First-principles data

At the HSE06 with spin-orbit coupling level, TlCdAsTe3 (R3m) shows a HSE06 single-axis weight of the spin polarisation at the bottom of the conduction band of 50 %, a CB-edge spin splitting Δc from HSE06 of 54 meV, a HSE06 band-gap energy (SOC included) of 0.28 eV, a HSE06 spin-splitting energy ΔE at the VBM of 115 meV, a HSE06 Rashba coefficient αR at the CBM of 1.51 eV Å and an overall uniaxial spin fraction at the conduction band minimum in HSE06 of 50 %.